Computed values

crystal  case  functional  remark  result
P–O bond cleavage in PO(OH)₂-OPO(OH)₂ (a cluster model of phosphosilicate glass) by H₃PO₄ in aqueous solution  3 further explicit waters, etchant at 1 mol/L, a second alternative to the lowest path found, dissociative path  PBE0-D3(BJ)/SMD//B3LYP-D4  this method missed its lab check; rough, as a constrained structure stands in for a saddle  ΔG‡ at 25 °C (maximum rise in G from the reactants or any prior minimum) 125.8 kJ mol⁻¹
aqueous oxidation of the Ge-Si bond of Ge(OH)2-Si on an edge of a ten-atom cage cut from silicon and capped with H, as on a (100) face, with Si elsewhere (a cluster model of SiGe) by peracetic acid  3 further explicit waters, etchant at 1 mol/L, an alternative to the lowest path found, multistep oxidation  LC-ωPBE-D3(BJ)/SMD//B3LYP-D4  this method missed its lab check; ωB97M-V's barriers for Ge and SiGe are far above those from measured etch rates  ΔG‡ at 25 °C (maximum rise in G from the reactants or any prior minimum) 120.5 kJ mol⁻¹
the aqueous cleavage of the Ti-O bond of Ti(OH)3-OTi(OH)3 (a cluster model of TiO2) by acid hydrolysis with H3O⁺  3 further explicit waters, etchant at 1 mol/L, hydrolysis  LC-ωPBE-D3(BJ)/SMD//B3LYP-D4  this method missed its lab check; the metal has fewer neighbors than in many solids, so may react far more easily than its film; the metal may hold too few waters; ωB97M-V's barriers on metals are below measured ones; forms with a further bridge, which can be much lower, were left out  ΔG‡ at 25 °C (maximum rise in G from the reactants or any prior minimum) 32.8 kJ mol⁻¹; lg(k/s⁻¹) per bond from Eyring theory at 25 °C and c(etchant) = 1 mol/L 7.0
aqueous Si-Ge scission with HF as the etching species (SiH₂(GeH₃)-GeH₃ cluster for SiGe)  1 further explicit water, etchant at 1 mol/L, associative path  r²SCAN-D4/SMD//B3LYP-D4  this method missed its lab check; ωB97M-V's barriers for Ge and SiGe are far above those from measured etch rates  ΔG‡ at 25 °C (maximum rise in G from the reactants or any prior minimum) 133.3 kJ mol⁻¹; lg(k/s⁻¹) per bond from Eyring theory at 25 °C and c(etchant) = 1 mol/L -10.6
aqueous SiF₃-OSiH₃ + H₂O₂ reaction (Si–O cleaved, etchant O–O bond preserved, SiO₂ cluster model)  3 further explicit waters, etchant at 1 mol/L, an alternative to the lowest path found, associative path  ωB97M-V/SMD//B3LYP-D4  this method missed its lab check  ΔG‡ at 25 °C (maximum rise in G from the reactants or any prior minimum) 62.8 kJ mol⁻¹
oxidation of the Si–Ge bond in the SiGe cluster model SiH₂(GeH₃)-GeH₃ by HO₂⁻ in water  4 further explicit waters, etchant at 1 mol/L, multistep oxidation  ωB97M-V/SMD//B3LYP-D4  this method missed its lab check; ωB97M-V's barriers for Ge and SiGe are far above those from measured etch rates  ΔG‡ at 25 °C (maximum rise in G from the reactants or any prior minimum) 50.1 kJ mol⁻¹; lg(k/s⁻¹) per bond from Eyring theory at 25 °C and c(etchant) = 1 mol/L 4.0; log10 of the bimolecular Eyring rate constant per bond (L mol⁻¹ s⁻¹, 25 °C, dilute limit) 4.0
aqueous Si-O scission with HF as the etching species (Si(OH)₃-OSi(OH)₃ cluster for SiO₂)  2 further explicit waters, etchant at 1 mol/L, associative path  ωB97M-V/SMD//B3LYP-D4  this method missed its lab check  ΔG‡ at 25 °C (maximum rise in G from the reactants or any prior minimum) 57.1 kJ mol⁻¹; lg(k/s⁻¹) per bond from Eyring theory at 25 °C and c(etchant) = 1 mol/L 2.8; log10 of the bimolecular Eyring rate constant per bond (L mol⁻¹ s⁻¹, 25 °C, dilute limit) 2.8
aqueous-phase acidic hydrolysis of the silicon–nitrogen bond by H₃O⁺ in silicon nitride modeled as the SiF₃-N(SiH₃)₂ cluster  6 further explicit waters, etchant at 1 mol/L, associative path  r²SCAN-D4/SMD//B3LYP-D4  this method missed its lab check; probably too high, as the hydronium must stay beside the bond; ωB97M-V's Si-N barriers are far below those from measured etch rates  ΔG‡ at 25 °C (maximum rise in G from the reactants or any prior minimum) 37.5 kJ mol⁻¹; lg(k/s⁻¹) per bond from Eyring theory at 25 °C and c(etchant) = 1 mol/L 6.2
the aqueous cleavage of the Ta-O bond of TaO(OH)2-OTaO(OH)2 (a cluster model of Ta2O5) by HF  2 further explicit waters, etchant at 1 mol/L, a path on which the metal first binds the new group  ωB97M-V/SMD//B3LYP-D4  this method missed its lab check; the vibrations don't confirm a saddle; the metal has fewer neighbors than in many solids, so may react far more easily than its film; the metal may hold too few waters; ωB97M-V's barriers on metals are below measured ones; forms with a further bridge, which can be much lower, were left out  ΔG‡ at 25 °C (maximum rise in G from the reactants or any prior minimum) 67.0 kJ mol⁻¹; lg(k/s⁻¹) per bond from Eyring theory at 25 °C and c(etchant) = 1 mol/L 1.1
Sc-O bond breaking by H2O in the water-solvated ScF₂(H₂O)-OSc(OH)₂(H₂O) cluster model of Sc₂O₃  3 further explicit waters, in pure water, hydrolysis  ωB97M-V/C-PCM//B3LYP-D4  this method missed its lab check; the metal has fewer neighbors than in many solids, so may react far more easily than its film; the metal may hold too few waters; ωB97M-V's barriers on metals are below measured ones; forms with a further bridge, which can be much lower, were left out  ΔG‡ at 25 °C (maximum rise in G from the reactants or any prior minimum) 51.0 kJ mol⁻¹; common logarithm of the transition-state theory (TST) rate per bond per second in pure water at 25 °C 3.9
aqueous oxidation of the Si-H bond of SiH2(NH2)-H (a cluster model of hydrogen-rich nitride or polysilazane) by peracetic acid  3 further explicit waters, etchant at 1 mol/L, multistep oxidation  r²SCAN-D4/SMD//B3LYP-D4  this method missed its lab check; probably overstates the barrier, as another protonated group would leave first  ΔG‡ at 25 °C (maximum rise in G from the reactants or any prior minimum) 44.1 kJ mol⁻¹; lg(k/s⁻¹) per bond from Eyring theory at 25 °C and c(etchant) = 1 mol/L 5.1
aqueous cleavage of the Si-H bond of Si(CH3)3-H (a cluster model of hydrogen-rich SiC or SiCO) by HF  3 further explicit waters, etchant at 1 mol/L, direct path with no adduct  LC-ωPBE-D3(BJ)/SMD//B3LYP-D4  this method missed its lab check  ΔG‡ at 25 °C (maximum rise in G from the reactants or any prior minimum) 131.3 kJ mol⁻¹; lg(k/s⁻¹) per bond from Eyring theory at 25 °C and c(etchant) = 1 mol/L -10.2
the aqueous cleavage of the Zr-O bond of Zr(OH)3-OZr(OH)3 (a cluster model of ZrO2) by OH⁻  2 further explicit waters, etchant at 1 mol/L, hydrolysis  ωB97M-V/SMD//B3LYP-D4  this method missed its lab check; the metal has fewer neighbors than in many solids, so may react far more easily than its film; the metal may hold too few waters; ωB97M-V's barriers on metals are below measured ones; forms with a further bridge, which can be much lower, were left out  ΔG‡ at 25 °C (maximum rise in G from the reactants or any prior minimum) 47.6 kJ mol⁻¹; lg(k/s⁻¹) per bond from Eyring theory at 25 °C and c(etchant) = 1 mol/L 4.5
acid hydrolysis of the In–N bond in the InN cluster model In(OH)₂(H₂O)-NH₂ by aqueous H₃O⁺  3 further explicit waters, etchant at 1 mol/L, hydrolysis  PBE0-D3(BJ)/SMD//B3LYP-D4  this method missed its lab check; the metal has fewer neighbors than in many solids, so may react far more easily than its film; the metal may hold too few waters; ωB97M-V's barriers on metals are below measured ones  ΔG‡ at 25 °C (maximum rise in G from the reactants or any prior minimum) 55.3 kJ mol⁻¹; lg(k/s⁻¹) per bond from Eyring theory at 25 °C and c(etchant) = 1 mol/L 3.1
wet chemical oxidation of the Si-Ge bond in SiGe (cluster model SiH₂(OH)-GeH₃) by aqueous H₂SO₅  3 further explicit waters, etchant at 1 mol/L, its parts already together, multistep oxidation  ωB97M-V/SMD//B3LYP-D4  this method missed its lab check; a lower path may exist; ωB97M-V's barriers for Ge and SiGe are far above those from measured etch rates  ΔG‡ at 25 °C (maximum rise in G from the reactants or any prior minimum) 91.2 kJ mol⁻¹; lg(k/s⁻¹) per bond from Eyring theory at 25 °C and c(preassociated etchant) = 1 mol/L -3.2
Si(OH)₃-SnH₃ + CH3C(O)OOH reaction in water (Si-Sn bond oxidation, cluster model of SiGeSn)  3 further explicit waters, etchant at 1 mol/L, an alternative to the lowest path found, one-step oxidation  ωB97M-V/C-PCM//B3LYP-D4  this method missed its lab check  ΔG‡ at 25 °C (maximum rise in G from the reactants or any prior minimum) 91.0 kJ mol⁻¹
aqueous cleavage of the Si-O bond of Si(OH)2-O in the ring Si(OH)2O(SiH2O)3 (a cluster model of SiO2) by HO2⁻ (keeping its O-O bond)  3 further explicit waters, etchant at 1 mol/L, associative path  PBE0-D3(BJ)/SMD//B3LYP-D4  this method missed its lab check  ΔG‡ at 25 °C (maximum rise in G from the reactants or any prior minimum) 62.5 kJ mol⁻¹; lg(k/s⁻¹) per bond from Eyring theory at 25 °C and c(etchant) = 1 mol/L 1.8
aqueous H₂O₂ oxidation of Si–H in Si(SiH₃)₂(OH)-H with HCl present, a cluster model of Si  3 further explicit waters, etchant at 1 mol/L, its parts already together, multistep oxidation  ωB97M-V/C-PCM//B3LYP-D4  this method missed its lab check  ΔG‡ at 25 °C (maximum rise in G from the reactants or any prior minimum) 98.0 kJ mol⁻¹; lg(k/s⁻¹) per bond from Eyring theory at 25 °C and c(preassociated etchant) = 1 mol/L -4.4
the aqueous cleavage of the Hf-O bond of Hf(OH)3-OZr(OH)3 (a cluster model of doped or mixed HfO2) by HF with H3O⁺  3 further explicit waters, etchant at 1 mol/L, its parts already together, a path on which the metal first binds the new group  ωB97M-V/C-PCM//B3LYP-D4  this method missed its lab check; the metal has fewer neighbors than in many solids, so may react far more easily than its film; the metal may hold too few waters; ωB97M-V's barriers on metals are below measured ones; forms with a further bridge, which can be much lower, were left out  ΔG‡ at 25 °C (maximum rise in G from the reactants or any prior minimum) 56.5 kJ mol⁻¹; lg(k/s⁻¹) per bond from Eyring theory at 25 °C and c(preassociated etchant) = 1 mol/L 2.9
aqueous Zr-O scission with HF as the etching species (Zr(OH)₂F-OZr(OH)₃ cluster for ZrO₂)  3 further explicit waters, etchant at 1 mol/L, a path on which the metal first binds the new group  PBE0-D3(BJ)/SMD//B3LYP-D4  this method missed its lab check; the metal has fewer neighbors than in many solids, so may react far more easily than its film; the metal may hold too few waters; ωB97M-V's barriers on metals are below measured ones; forms with a further bridge, which can be much lower, were left out  ΔG‡ at 25 °C (maximum rise in G from the reactants or any prior minimum) 43.2 kJ mol⁻¹; lg(k/s⁻¹) per bond from Eyring theory at 25 °C and c(etchant) = 1 mol/L 5.2
F⁻-induced Si–Si bond scission in the silicon model cluster SiH(SiH₃)₂–SiH₃ in water  no further explicit waters, etchant at 1 mol/L, associative path  r²SCAN-D4/SMD//B3LYP-D4  this method missed its lab check; rough, as its top isn't a saddle; with so few waters the barrier may be far off  ΔG‡ at 25 °C (maximum rise in G from the reactants or any prior minimum) 71.4 kJ mol⁻¹; lg(k/s⁻¹) per bond from Eyring theory at 25 °C and c(etchant) = 1 mol/L 0.3
aqueous cleavage of the Ga-O bond of Ga(OH)2(H2O)-OZn(OH)(H2O)2 (a cluster model of an oxide of In, Ga, Zn or Sn, such as IGZO or ITO) by oxalic acid  3 further explicit waters, etchant at 1 mol/L, a path on which the metal first binds the new group  ωB97M-V/SMD//B3LYP-D4  this method missed its lab check; the metal has fewer neighbors than in many solids, so may react far more easily than its film; the metal may hold too few waters; ωB97M-V's barriers on metals are below measured ones; forms with a further bridge, which can be much lower, were left out  ΔG‡ at 25 °C (maximum rise in G from the reactants or any prior minimum) 53.7 kJ mol⁻¹; lg(k/s⁻¹) per bond from Eyring theory at 25 °C and c(etchant) = 1 mol/L 3.4
W-N bond breaking by aqueous HF etchant on surface-oxidized W nitride (surface cluster model WO₂(OH)-NHWO₂OH)  3 further explicit waters, etchant at 1 mol/L, a path on which the metal first binds the new group  LC-ωPBE-D3(BJ)/SMD//B3LYP-D4  this method missed its lab check; the metal has fewer neighbors than in many solids, so may react far more easily than its film; the metal may hold too few waters; ωB97M-V's barriers on metals are below measured ones; forms with a further bridge, which can be much lower, were left out  ΔG‡ at 25 °C (maximum rise in G from the reactants or any prior minimum) 11.1 kJ mol⁻¹; lg(k/s⁻¹) per bond from Eyring theory at 25 °C and c(etchant) = 1 mol/L 10.8
H₂O₂ oxidation of the Si–H bond of the Si model cluster Si(SiH₃)₃–H in water  4 further explicit waters, etchant at 1 mol/L, multistep oxidation  PBE0-D3(BJ)/SMD//B3LYP-D4  this method missed its lab check  ΔG‡ at 25 °C (maximum rise in G from the reactants or any prior minimum) 131.2 kJ mol⁻¹; lg(k/s⁻¹) per bond from Eyring theory at 25 °C and c(etchant) = 1 mol/L -10.2
aqueous Ga-O scission with HF as the etching species (GaF₂(H₂O)-OGa(OH)₂(H₂O) cluster for Ga₂O₃)  3 further explicit waters, etchant at 1 mol/L, a path on which the metal first binds the new group  r²SCAN-D4/SMD//B3LYP-D4  this method missed its lab check; the metal has fewer neighbors than in many solids, so may react far more easily than its film; the metal may hold too few waters; ωB97M-V's barriers on metals are below measured ones; forms with a further bridge, which can be much lower, were left out  ΔG‡ at 25 °C (maximum rise in G from the reactants or any prior minimum) 41.6 kJ mol⁻¹; lg(k/s⁻¹) per bond from Eyring theory at 25 °C and c(etchant) = 1 mol/L 5.5
aqueous cleavage of the Sn-O bond of Sn(CH3)2(OH)-OSn(OH)2CH3 (a cluster model of a tin-oxo resist) by HF with H3O⁺  3 further explicit waters, etchant at 1 mol/L, its parts already together, a path on which the metal first binds the new group  r²SCAN-D4/SMD//B3LYP-D4  this method missed its lab check; a lower path may exist; the metal has fewer neighbors than in many solids, so may react far more easily than its film; the metal may hold too few waters; ωB97M-V's barriers on metals are below measured ones; forms with a further bridge, which can be much lower, were left out  ΔG‡ at 25 °C (maximum rise in G from the reactants or any prior minimum) 36.7 kJ mol⁻¹; lg(k/s⁻¹) per bond from Eyring theory at 25 °C and c(preassociated etchant) = 1 mol/L 6.4
breaking of the germanium–silicon bond of GeH₃-SiH₃, a cluster mimicking SiGe, by the F⁻ anion with the NH₄⁺ cation in water  3 further explicit waters, etchant at 1 mol/L, its parts already together, direct path with no adduct  ωB97M-V/SMD//B3LYP-D4  this method missed its lab check; rough, as its top isn't a saddle; ωB97M-V's barriers for Ge and SiGe are far above those from measured etch rates  ΔG‡ at 25 °C (maximum rise in G from the reactants or any prior minimum) 163.3 kJ mol⁻¹; lg(k/s⁻¹) per bond from Eyring theory at 25 °C and c(preassociated etchant) = 1 mol/L -15.8
scission of the Si-N bond of SiF₃-NHSiF₃ (a Si3N4 model cluster) by OH⁻ in aqueous solution  3 further explicit waters, etchant at 1 mol/L, associative path  r²SCAN-D4/SMD//B3LYP-D4  this method missed its lab check; ωB97M-V's Si-N barriers are far below those from measured etch rates  ΔG‡ at 25 °C (maximum rise in G from the reactants or any prior minimum) 71.5 kJ mol⁻¹; lg(k/s⁻¹) per bond from Eyring theory at 25 °C and c(etchant) = 1 mol/L 0.3
aqueous cleavage of the Si-C bond of Si(OH)2-CH2 in the ring Si(OH)2CH2(SiH2CH2) (a cluster model of SiC or SiCO) by water  3 further explicit waters, in pure water, an alternative to the lowest path found, associative path  PBE0-D3(BJ)/SMD//B3LYP-D4  this method missed its lab check  ΔG‡ at 25 °C (maximum rise in G from the reactants or any prior minimum) 122.9 kJ mol⁻¹
aqueous Si-N scission with HF as the etching species (Si(OH)₃-N(CH₃)SiH₃ cluster for SiCN)  3 further explicit waters, etchant at 1 mol/L, associative path  r²SCAN-D4/SMD//B3LYP-D4  this method missed its lab check; ωB97M-V's Si-N barriers are far below those from measured etch rates  ΔG‡ at 25 °C (maximum rise in G from the reactants or any prior minimum) 31.3 kJ mol⁻¹; lg(k/s⁻¹) per bond from Eyring theory at 25 °C and c(etchant) = 1 mol/L 7.3
aqueous Ga-O scission with H₃PO₄ as the etching species (Ga(OH)F(H₂O)-OGa(OH)₂(H₂O) cluster for Ga₂O₃)  3 further explicit waters, etchant at 1 mol/L, a path on which the metal first binds the new group  ωB97M-V/SMD//B3LYP-D4  this method missed its lab check; the metal has fewer neighbors than in many solids, so may react far more easily than its film; the metal may hold too few waters; ωB97M-V's barriers on metals are below measured ones; forms with a further bridge, which can be much lower, were left out  ΔG‡ at 25 °C (maximum rise in G from the reactants or any prior minimum) 57.3 kJ mol⁻¹; lg(k/s⁻¹) per bond from Eyring theory at 25 °C and c(etchant) = 1 mol/L 2.7
Ge-O cleavage reaction in the wet etch of Ge silicate by aqueous OH⁻ (model cluster GeF₃-OSi(OH)₃)  3 further explicit waters, etchant at 1 mol/L, an alternative to the lowest path found, associative path  r²SCAN-D4/SMD//B3LYP-D4  this method missed its lab check; rough, as a constrained structure stands in for a saddle  ΔG‡ at 25 °C (maximum rise in G from the reactants or any prior minimum) 30.7 kJ mol⁻¹